Calculated properties

[r2SCAN meta-GGA] CsSc2F7 (I4/mcm): formation energy = -4.0 eV atom⁻¹